First-principles data

Compound & Symmetry & System & Theory & Remark & Result \\
\hline
GaPO4 & C2221 & +1.6% uniaxial strain along [010], other dimensions held & SevenNet-0 (machine-learned potential) & - & E_strain 0.468 meV atom⁻¹; uniaxial stress (tension positive) 0.609 GPa \\
NbPtSe2Te2 & P2/m & - & LDA & doubtful: it relaxed to a cell whose proportions differ from the given one's by over 8% & mean atomic volume 23.4 Å³/atom \\
YLuO3 & R-3c & - & MACE-MPA-0 (machine-learned potential) & - & mean atomic volume 14.1 Å³/atom \\
SnAgCu2 & Fm-3m, No. 225 & +0.75% equibiaxial strain in (001) & PBEsol & - & mean atomic volume 15.3 Å³/atom \\
ordered LiTa0.5Nb0.5O3 & R3, No. 146 & ordered, space group R3, 50% unlike pairs & MACE-MPA-0 (machine-learned potential) & - & configurational energy relative to the ordered R3 structure containing 70% unlike pairs 107.3 meV atom⁻¹ \\
ordered Sn0.5Ge0.5S & P4/mmm, No. 123 & - & LDA & - & lowest zone-centre optic mode frequency (negative when imaginary) -146.4 cm⁻¹ \\
hawleyite (CdS) & - & uniaxial strain ε = -1% along [001] & Stillinger-Weber (force field) & - & E_strain 0.690 meV atom⁻¹; uniaxial stress (tension positive) -0.888 GPa \\
ordered Si0.5Ge0.5 & F-43m, No. 216 & in the unit cell of SiSn & optB88-vdW & - & polycrystalline longitudinal sound velocity 4.490 km s⁻¹; S-wave velocity of the polycrystalline material 3.369 km s⁻¹; θD^el 353.3 K \\